Ge–Si bond cleavage in Ge(SiH3)2(OH)-SiH3 (SiGe cluster model) by HF2⁻ and NH4⁺ in aqueous solution, 1 M pre-complexed etchant, +3 explicit H2O, direct reaction, no adduct formed
functional: r2SCAN-D4/SMD//B3LYP-D4
remark: this method missed its lab check; no saddle was found, so a constrained structure stands in for it; in ωB97M-V/SMD it lies below a neighboring minimum, so is no barrier from that side
ΔG‡ of the first step (concerted Ge–F formation and Ge–Si cleavage) measured from the separated reactants at 25 °C: 151.9 kJ/mol

indium aluminum arsenide InAl3As4 (No. 215), In-site vanadium, alloy with ordered site occupancies
functional: r2SCAN with HSE06 band edges
remark: less sure for a partly filled d or f shell; this method missed its lab check
(0/-1) defect level above the top of the valence band: 1.70 eV
(0/-1) defect level below the bottom of the conduction band: 0.45 eV

the reactant complex of the gas-phase oxidative addition CoCl2 + CH3OH → CoH(CH3O)Cl2, quartet
functional: ωB97X-D3(BJ)
O–H distance (bond broken in the reaction): 0.97 Å
O-H MBO (bond broken on reaction): 0.95
distance between the Co and O atoms that become bonded in the reaction: 2.06 Å
cobalt-oxygen bond order from Mayer analysis for the bond that the reaction forms: 0.31
distance between the Co and H atoms that become bonded in the reaction: 2.56 Å
cobalt-hydrogen bond order from Mayer analysis for the bond that the reaction forms: 0.00

niobium phosphide NbP (No. 109), freestanding 1.58-nm-diameter nanowire oriented along the [110] direction, 58-atom Nb29P29 repeat unit
functional: r²SCAN
remark: this method missed its lab check on elements' work functions; partly reconstructed from the ideal cut; magnetic here, unlike the bulk, perhaps spuriously
workfunction ϕ: 4.13 eV

lone Pt atom adsorbed on Al(111) with both in-plane lattice constants expanded by 1.5%
functional: r2SCAN+rVV10
remark: this method missed its lab check on metal adatoms; one such structure, met by chance
E_ad from the free atom, after surface incorporation or rearrangement: -7.224 eV

Si(100)-(2×1):H,OH in which every dimer carries one OH and one H and every OH sits on the same side of the row, etch step (*Si)2(*SiH)Si(OH) + HF(g) + H2O(g) → (*Si)2SiF(OH) + *SiH2 + H2O(g) (HF breaking the Si-Si dimer bond, with H2O as the proton's relay), cell area 1.18 nm²
functional: HSE06-D3(BJ)//r2SCAN+rVV10
remark: not checked against measurements; the surface is metastable, as it has a lower form
coadsorption energy of the two molecules before reaction (negative = bound): -1.41 eV

regular Hf-O bond near the interface of orthorhombic HfO2(100) on amorphous SiO2, 0.6 Å into the orthorhombic HfO2 from interface 1, total charge 0, reaction: Hf-O + HF → Hf-F + H-O
functional: RPBE
remark: one path at one site in one model; not checked against measurements
E_a,fwd: 0.58 eV
E_a,rev: 0.27 eV
energy change of the reaction (products minus reactants): 0.30 eV

amorphous In-Ga-Zn oxide (In:Ga:Zn = 3:1:1), Ga atom (bonded to 4 O; 3.27 Å from the defect) at interstitial H (charge -1; as H on metal; nearest metals In at 1.9 Å, In at 1.9 Å, Ga at 3.2 Å, Ga at 3.3 Å and Ga at 3.3 Å)
functional: LAK on r2SCAN geometries
remark: such values missed their lab check; a learned potential made the glass; usually not the lowest form at this charge; the sign means little, as η is near 1
⁷¹Ga quadrupolar coupling constant C_Q: 22.3 MHz

polar orthorhombic (Pca21) Hf0.5Zr0.5O2 with Ba on 6.25% of the cation sites and W on 6.25% of the cation sites, stress-free, one quasi-random Hf14Zr14Ba2W2O64 cell
functional: r²SCAN
remark: not checked against measurements; uncertain, as one strain is very soft
Hill-averaged bulk modulus: 142 GPa
Hill average of the shear modulus, μ_H: 75 GPa

Si migration along the hcp Ru (10-12)[1-210] symmetric tilt GB
functional: RPBE
remark: the same calculation in r2SCAN missed its lab check; may depend on the cell's width
minimum activation energy over directions, referenced to bulk diffusion: -0.83 eV
Q_gb,min − Q_bulk + E_seg: -1.82 eV

NH2/NH-terminated β-Si3N4(0001) (6.0 and 6.0 nm⁻², respectively), reaction N-H* + In(NMe2)3 → N-In(NMe2)2* + HNMe2 (first ligand exchange), simulation cell of area 1.50 nm²
functional: HSE06-D3(BJ)//r2SCAN+rVV10 with a ωB97M-V cluster correction
remark: not checked against measurements
adsorption energy prior to reaction (negative values indicate binding): -1.54 eV
ΔE from infinitely separated reactants to infinitely separated products: -1.35 eV
net energy change for adsorption plus surface reaction, starting from separated reactants and excluding product desorption: -1.93 eV
energy cost of releasing the product molecule from the surface into the gas phase: 0.58 eV

amorphous SiO2 with 4.1 OH/nm², band of the Si-O stretch of OH bonded to Si (2 modes per cell) at the reacting site after the step O-H* + Si(nPr)(OMe)3 → O-Si(nPr)(OMe)2* + MeOH, simulation cell of 1.5 nm²
functional: PBEsol
remark: such values missed their lab check in r2SCAN+rVV10; one small patch, and a learned potential made the glass; another conformer than in r2SCAN+rVV10; the product may have lower forms; less sure, as it couples to atoms that were held
intensity-weighted band centre (harmonic): 947 cm⁻¹

acetylacetonate (acac) overlayer on the Al-terminated NiAl(100) surface, 1.49 nm² cell, acac: acetylacetonate
functional: rev-vdW-DF2
work function for an areal density of 2.7 adsorbates per nm²: 3.64 eV
layer-averaged Bader charge of the adsorbates at a surface density of 2.7 nm⁻²: -2.31 e
work function for an areal density of 3.3 adsorbates per nm²: 3.25 eV
layer-averaged Bader charge of the adsorbates at a surface density of 3.3 nm⁻²: -2.08 e

perovskite CaTiO3 with 4 Na for Ca and 4 Ta for Ti in 8 formula units, one quasi-random cell, stress-free, space group P1
functional: r2SCAN+rVV10
remark: not checked against measurements
VBM O fraction: 0.96
normalized projection of the CBM onto Ti atoms: 0.74
normalized projection of the CBM onto Ta atoms: 0.20
normalized projection of the CBM onto O atoms: 0.05

SiH3SiH2SiH2 adsorbate on Si-terminated CoSi2(111) bearing 9.0 Cl atoms nm⁻², A = 1.12 nm²
functional: optB88-vdW//rev-vdW-DF2
remark: the same calculation in rev-vdW-DF2 missed its lab check on clean surfaces; the surface itself rearranges; the layer rearranges into a higher form than its reference, and a lower one may exist; may include a further rebuilding of the surface
ΔE_form (ref. SiH4(g) and H2(g)): 0.40 eV

a free-standing (011) film of 8 cation layers cut from polar orthorhombic (Pca21) Hf0.5Zr0.5O2, polar axis c, Hf and Zr in alternate planes, with 2 × (F⁻ added on the positive face and O replaced by F on the negative face) per 37 Å² cell
functional: PBEsol on r2SCAN+rVV10 geometries
remark: not checked against measurements
parent-crystal ΔE vs. bulk monoclinic (P21/c): 55.2 meV per cation